Computed values

Compound & Space group & Case & Functional & Cell volume per atom [Å^3/atom] \\
\hline
orthorhombic CuZnAlP$_{2}$ & Pmmm & - & PBE+D3(BJ) & 17.4 \\
rhombohedral In$_{4}$Al$_{4}$P$_{4}$Sb$_{3}$As & R3m & (0001) plane strained biaxially by -0.5% & r2SCAN & 26.4 \\